polar orthorhombic Pca21 phase of ZrO2 with sulfur on 1.56% of the anion sites, stress-free, Zr32O63S cell, single domain, axis 1 the long one and 3 along the polarization as counted from fluorite by r2SCAN+rVV10 -> frozen-ion piezoelectric stress coefficient e33 0.64 C/m2, ion-relaxation contribution to e33 -2.35 C/m2, C33 (clamped-ion) 410 GPa
reaction SiH3CH3* → CH3* + SiH3* on Ni/Si-terminated NiSi(111) precovered with 5.2 CH3 per nm², 1.16 nm² cell by r2SCAN+rVV10//rev-vdW-DF2 (remark: the same calculation in rev-vdW-DF2 missed its lab check on clean surfaces' barriers; the barrier may be too high, as the path starts above the reactants' lowest state; the layer rearranges into a higher form than its reference, and a lower one may exist) -> forward barrier Ea,fwd, referenced to the adsorbed reactant 1.54 eV, reverse activation barrier from the separately adsorbed products 1.40 eV, transition-state energy relative to the gas-phase reactant 1.27 eV
gas-phase ligand exchange Rh(hfac)(CO)2 + Zn(C2H5)2 → Rh(C2H5)(CO)2 + Zn(C2H5)(hfac), hfac: hexafluoroacetylacetonate by r2SCAN-D4//ωB97X-D3(BJ) (remark: not checked against measurements) -> ΔH of reaction at 298 K -6.4 kJ mol⁻¹
Si(110) covered with hydrogen except at the reacting site, band of the Ge-H stretch of GeH bonded to Ge and two Si (one mode per cell) at the reacting site before the step CH3* + H* → CH4(g) (at two bonded surface atoms (Ge-CH3 and Ge-H)), 1.3 nm² cell by PBEsol -> average length of the stretching bonds 1.550 angstrom
surface reaction SiH2I2_ad → SiHI2_ad + H_ad on Si-terminated NbSi2(10-12) in the presence of 5.2 coadsorbed I per nm², 1.53 nm² cell by RPBE//rev-vdW-DF2 (remark: the surface itself rearranges; any barrier to entering the layer is left out) -> transition-state energy relative to the gas-phase reactant 1.38 eV
Ir (Fm-3m), W on Ir's site at the 1/2⟨110⟩ 60° dislocation, Burgers vector 1/2⟨110⟩, line along ⟨110⟩, glide plane (111), one defect per 8.1 Å of line by r2SCAN on PBEsol geometries (remark: this method missed its lab check in other metals) -> defect–dislocation interaction energy, with attraction counted as positive 0.46 eV
Si dangling bond (backed by one Ge, one O and one Si) with added SH near the interface of HfO2/SiO2 on Si0.5Ge0.5(001) strained to Si, 0.6 Å into the Si0.5Ge0.5 from interface 1, the upper (001) face of Si0.5Ge0.5 against SiO2 by HSE06 (remark: one site in one model; shallow levels aren't counted; a lower structure may be missing) -> stable charge from the valence band maximum to the conduction band minimum of Si0.5Ge0.5 0.00 e
zirconium(IV) silicate (ZrSiO4) (#141), vanadium-for-Zr substitution by DD-RSH-CAM -> r_min(V–O), charge state q = +1 1.96 angstrom, distance of the V atom from the lattice site, charge +1 0.00 angstrom, r_min(V–O), charge state q = 0 2.07 angstrom, distance of the V atom from the lattice site, charge 0 0.00 angstrom, r_min(V–O), charge state q = -1 2.02 angstrom, distance of the V atom from the lattice site, charge -1 0.20 angstrom
reaction Ru(tmm)(CO)3* → Ru(CH2C(CH)CH2)(CO)3* + H* on Al-terminated RuAl(100) precovered with 3.1 CH3CH(CH2)CH3 per nm², 1.61 nm² cell, tmm: trimethylenemethane by harmonic transition-state theory on r2SCAN+rVV10//rev-vdW-DF2 (remark: the same calculation in rev-vdW-DF2 missed its lab check on clean surfaces' barriers; may be too fast, as any rise to the separated fragments isn't counted) -> base-10 logarithm of the forward reaction rate constant in s⁻¹ at 200 °C -2.7, base-10 logarithm of the forward reaction rate constant in s⁻¹ at 300 °C -0.1, base-10 logarithm of the forward reaction rate constant in s⁻¹ at 400 °C 1.8, log10 γ (reaction probability per gas-phase collision with the surface, no blocking by the layer, 300 °C) -9.1
polar orthorhombic (Pca21) Hf0.5Zr0.5O2 with Ge on 3.12% of the cation sites and Ce on 3.12% of the cation sites, stress-free, one quasi-random Hf15Zr15GeCeO64 cell, uniform polarization reversal through the tetragonal structure by r2SCAN (remark: not checked against measurements) -> barrier height for polarization switching 31.9 meV per formula unit, ΔE(reversed − initial), same dopant site occupancy -5.4 meV per formula unit, spontaneous polarisation along c, taken as half the switched charge 46.3 μC/cm²
amorphous In-Ga oxide (In:Ga = 1:5), In atom (bonded to 6 O; 2.55 Å from the defect) at interstitial H (charge -1; as a hydroxyl; nearest metals In at 2.5 Å, Ga at 2.6 Å, Ga at 2.6 Å, In at 3.0 Å and Ga at 3.2 Å) by r2SCAN (remark: such values missed their lab check, which had only other elements; a learned potential made the glass; metals trap two of the electrons, and in HSE06 such forms are almost never as stable as charge +1) -> C_Q (e²qQ/h) of ¹¹⁵In 178 MHz, quadrupole asymmetry parameter η 0.84
reaction Si3H8* → SiH3SiH2* + SiH3* on Si-terminated CoSi2(111) precovered with 2.7 Me-amd per nm², 1.49 nm² cell, Me-amd: N,N'-dimethylacetamidinate by RPBE//rev-vdW-DF2 (remark: the layer has a lower arrangement that the search missed; the barrier may be too high, as the path starts above the reactants' lowest state; the layer rearranges into a higher form than its reference, and a lower one may exist; the clean surface's cell may differ in width) -> change in apparent activation energy relative to the clean surface, both measured from the gas phase 1.24 eV
gaseous Ir(thd)(CO)2, name: dicarbonyl(2,2,6,6-tetramethyl-3,5-heptanedionato)iridium by G0W0@ωB97X-D3(BJ)//ωB97X-D3(BJ) (remark: not checked against measurements) -> ionization energy of occupied level 13, counted from the highest, degenerate levels grouped 13.5 eV, ionization energy of occupied level 14, counted from the highest, degenerate levels grouped 13.9 eV, ionization energy of occupied level 15, counted from the highest, degenerate levels grouped 13.9 eV, ionization energy of occupied level 16, counted from the highest, degenerate levels grouped 14.3 eV, ionization energy of occupied level 17, counted from the highest, degenerate levels grouped 14.8 eV, ionization energy of occupied level 18, counted from the highest, degenerate levels grouped 15.3 eV
gas-phase dissociative ionization e⁻ + GaMePh → GaMe⁺ + Ph + 2 e⁻ by CCSD(T)//ωB97X-D3(BJ) (remark: not checked against measurements) -> Eth (thermochemical, 0 K) 9.77 eV
antiparallel two-layer stack whose upper SnS2 layer glides over the lower HfS2 layer from AbC AcB to AbC BaC stacking order, sites lettered from the bottom, anions in capitals, strained to a common lattice by optB86b-vdW (remark: not checked against measurements; this method probably binds layers somewhat too strongly) -> Eb (AbC AcB stacking) 20.64 meV/Å^2, sliding barrier out of AbC AcB stacking 19.52 meV per unit cell, sliding barrier normalized by interface area, out of AbC AcB stacking 1.701 meV/Å^2, sliding barrier out of AbC BaC stacking 8.59 meV per unit cell
amorphous InGaZnO4 of low density (5.53 g/cm³), H atom (neighbours Zn at 1.58 Å (which has 2 O), Zn at 1.88 Å (4 O); nearest O at 2.47 and 2.62 Å) at an O vacancy with one H 2.3 Å away (charge 0; as H on metal; the missing O was bonded to 1 Ga and 2 Zn; the metals nearest to the vacant site are Ga at 1.6 Å, Zn at 2.0 Å, Zn at 2.7 Å, Ga at 3.0 Å and Ga at 3.7 Å) by HSE06 on r2SCAN geometries (remark: not checked against measurements; a learned potential made the glass; the structure isn't a minimum in HSE06; it may ionize in a larger cell; this form is never the stable one in HSE06) -> Fermi contact term of the ¹H hyperfine interaction 199 MHz, A_min(¹H) (hyperfine principal value of smallest magnitude) 195 MHz, ¹H A-tensor principal value (middle by absolute value) 197 MHz, principal hyperfine parameter Aii of ¹H (largest in magnitude) 205 MHz